Q: What does r2SCAN+rVV10 give for monoclinic CrTaTe4 in P2/m (NM calculation) (remark: doubtful: it includes the strain energy of another functional's geometry)?
A: The ΔE vs. ferromagnetic start is 1449 meV per Cr atom.

Q: What does revPBE give for LiCr2InF8 in I422 (no spin) (remark: doubtful: it includes the strain energy of another functional's geometry)?
A: The ΔE vs. ferromagnetic start is 2667 meV per Cr atom.

Task: estimate the PBE0 result for CrTaO4 in I41md (no spin) (remark: doubtful: it includes the strain energy of another functional's geometry).
Answer: ΔE vs. ferromagnetic start 3398 meV per Cr atom

Q: What does DFT-PBE give for NiAs-type chromium monotelluride (AFM stacking of FM (10-10) layers) (remark: doubtful: it includes the strain energy of another functional's geometry)?
A: The ΔE vs. ferromagnetic start is 83.58 meV per Cr atom.